Computed values

HfTi4N5 (R-3m), Ta substituting for Hf, 1 in 4
functional: r2SCAN
remark: doubtful
substitution energy: 1.46 eV

TiCrN2 (P4/mmm)
functional: PBE
remark: doubtful: it includes the strain energy of another functional's geometry
formation enthalpy: -1.18 eV/atom

MoS3TeW, two-dimensional structure
functional: PET-OMAD-S (machine-learned potential)
ΔE_mix vs. isostructural 2D WMoTe4 and 2D WMoS4: -31.62 meV per atom

HfScSi (P6_3/mmc, hexagonal), neutral V_Hf center, cell size N_atoms = 36
functional: PBE
average DOS within approximately ±0.4 eV of the Fermi level: 0.838 states/eV per atom